With r²SCAN, we obtain for the N interstitial in C1 Ti1 [No. 225] (N_C plus the kicked-out C atom, p_N2 = 1 bar, competing compounds not considered) (remark: not checked against measurements; the lowest interstitial has a host atom off its site, which may take a high barrier to reach; in the undisturbed crystal it would dissolve less, bind to vacancies much more strongly and perhaps move faster) a common logarithm of the equilibrium N-to-host atom ratio in solid solution at 100 °C of -18.7, a common logarithm of the equilibrium N-to-host atom ratio in solid solution at 400 °C of -11.9 and a common logarithm of the equilibrium N-to-host atom ratio in solid solution at 800 °C of -8.6.
With r²SCAN, we obtain for N bound to a monovacancy in Au [No. 225] (exposed to NH3 and H2 at 1 bar each, equilibrium vacancy population, compound formation suppressed) (remark: not checked against measurements) a common logarithm of the equilibrium N-to-host atom ratio in solid solution at 100 °C of -62.8, a common logarithm of the equilibrium N-to-host atom ratio in solid solution at 400 °C of -33.7 and a common logarithm of the equilibrium N-to-host atom ratio in solid solution at 800 °C of -20.0.
Calculations on the N interstitial in Al3 Ni2 [No. 164] (p(N2) = 1 bar, compound formation neglected) with r2SCAN+rVV10 on rescaled r2SCAN geometries (remark: not checked against measurements; the lowest interstitial has a host atom off its site, which may take a high barrier to reach; in the undisturbed crystal it would dissolve less, bind to vacancies more strongly and perhaps move faster) yield a common logarithm of the equilibrium N-to-host atom ratio in solid solution at 100 °C of -11.1, a common logarithm of the equilibrium N-to-host atom ratio in solid solution at 400 °C of -7.8 and a common logarithm of the equilibrium N-to-host atom ratio in solid solution at 800 °C of -6.2.
With r2SCAN+rVV10 on rescaled r2SCAN geometries, we obtain for the N interstitial in Al1 C1 V2 [No. 194] (p(NH3) = p(H2) = 1 bar, assuming no compound formation) (remark: not checked against measurements; beyond the dilute limit, so only a formal value) a common logarithm of the equilibrium N-to-host atom ratio in solid solution at 100 °C of 3.6, a common logarithm of the equilibrium N-to-host atom ratio in solid solution at 400 °C of 2.2 and a common logarithm of the equilibrium N-to-host atom ratio in solid solution at 800 °C of 1.8.
Calculations on N bound to a monovacancy in Re [No. 194] (exposed to NH3 and H2 at 1 bar each, equilibrium vacancy population, compound formation suppressed) with r2SCAN+rVV10 on rescaled r2SCAN geometries (remark: not checked against measurements) yield a common logarithm of the equilibrium N-to-host atom ratio in solid solution at 100 °C of -40.2, a common logarithm of the equilibrium N-to-host atom ratio in solid solution at 400 °C of -21.4 and a common logarithm of the equilibrium N-to-host atom ratio in solid solution at 800 °C of -12.5.
With PBEsol on rescaled r2SCAN geometries, we obtain for N bound to a monovacancy in Ta [No. 229] (vacancies in thermal equilibrium, N2 partial pressure of 1 bar, neglecting compound formation) (remark: not checked against measurements) a common logarithm of the equilibrium N-to-host atom ratio in solid solution at 100 °C of -4.0, a common logarithm of the equilibrium N-to-host atom ratio in solid solution at 400 °C of -3.6 and a common logarithm of the equilibrium N-to-host atom ratio in solid solution at 800 °C of -3.4.
Calculations on the N interstitial in Al3 Nb1 [No. 139] (p(N2) = 1 bar, compound formation neglected) with PBEsol on rescaled r2SCAN geometries (remark: not checked against measurements) yield a common logarithm of the equilibrium N-to-host atom ratio in solid solution at 100 °C of -11.3, a common logarithm of the equilibrium N-to-host atom ratio in solid solution at 400 °C of -8.4 and a common logarithm of the equilibrium N-to-host atom ratio in solid solution at 800 °C of -6.9.